Simulation summary

- Cd2SnS4 (space group I-42m, No. 121): DFT-r2SCAN effective mass of electrons 0.25 m0
- ScAl3As4S16 (space group I-4, No. 82): DFT-PBEsol effective mass of electrons 0.63 m0
- Cs3RbPb4Br12 (space group Im-3m, No. 229): SCAN effective mass of electrons 0.22 m0
- CdAt2 (space group R-3m, No. 166): r²SCAN+rVV10 effective mass of electrons 0.14 m0
- Ga3SiCP2N (space group Pm, No. 6): DFT-r2SCAN (remark: doubtful) effective mass of electrons 0.32 m0
- CdHg2S3 (space group Cc, No. 9): DFT-r2SCAN effective mass of electrons 0.05 m0
- Ga2SeS (space group Imm2, No. 44), ultrathin sheet, thickness 1 layer: r²SCAN+D3(BJ) (remark: doubtful) effective mass of electrons 0.46 m0
- LaBi3In4O12 (space group Pm, No. 6): DFT-r2SCAN effective mass of electrons 0.99 m0
- RbCdBiBr2Cl4 (space group C2): DFT-r2SCAN (remark: doubtful) effective mass of electrons 1.13 m0
- Cs2LiSb (space group Cmcm, No. 63): rMGGAC effective mass of electrons 0.38 m0
- PbCdI4 (space group C2/m, No. 12), ultrathin sheet, 2L: r²SCAN+D3(BJ) (remark: doubtful) effective mass of electrons 0.40 m0
- aluminum oxychloride (space group Pca21, No. 29), ultrathin sheet, thickness 1 layer: HSE06+D3 effective mass of electrons 0.50 m0
- KRbSn2S3 (space group R-3m, No. 166): DFT-HSE06 effective mass of electrons 0.27 m0
- CsKMgSnS4 (space group I222): GAM effective mass of electrons 0.40 m0
- Ag3Ga2AlSe6 (space group I-4, No. 82): DFT-r2SCAN effective mass of electrons 0.12 m0
- germanium monoxide (space group Imm2, No. 44), ultrathin sheet, thickness 1 layer: r²SCAN+rVV10 effective mass of electrons 0.61 m0
- Al3GaS4Se2 (space group Cm): DFT-PBEsol effective mass of electrons 0.43 m0
- Sn4Ge4SeS3Te4 (space group Cm): rev-vdW-DF2 (remark: doubtful) effective mass of electrons 0.26 m0
- HfTiSnS6 (space group R3, No. 146), ultrathin sheet, thickness 1 layer: N12-SX effective mass of electrons 0.52 m0
- NaAuBr2 (space group R-3m, No. 166): DFT-HSE06 effective mass of electrons 0.44 m0
- W2VReS8 (space group Imm2, No. 44): r²SCAN+D3(BJ) effective mass of electrons 0.73 m0
- HgZnSSe (space group Cm, No. 8): vdW-DF-C09 (remark: doubtful: the gap is so narrow that the bands may be inverted) effective mass of electrons 0.04 m0
- CoPTe (space group Pbca): DFT-r2SCAN effective mass of electrons 1.22 m0
- Zn4Cd2SnO8 (space group I4/mmm): DFT-r2SCAN effective mass of electrons 0.20 m0
- In2Ga2S3Se, sheet: PBEsol+D3 effective mass of electrons 0.20 m0
- indium monosulfide, ultrathin sheet: DFT-PBEsol effective mass of electrons 0.24 m0
- Hf2SnS6 (space group P-31m), sheet, 2 layers: r²SCAN+D3(BJ) effective mass of electrons 0.38 m0
- Cd2CoAs2O8 (space group P-1, No. 2): DFT-r2SCAN effective mass of electrons 0.33 m0
- barium metatantalate (space group C2/m, No. 12): HISS+SOC effective mass of electrons 1.08 m0
- sodium disulfide (space group I4/mmm, No. 139): DFT-PBEsol effective mass of electrons 0.56 m0
- Li2SiTeSe2 (space group Cmc21, No. 36): DFT-PBEsol effective mass of electrons 0.51 m0
- PtOF2 (space group Pca21, No. 29), ultrathin sheet, 2L: r²SCAN+D3(BJ) effective mass of electrons 1.85 m0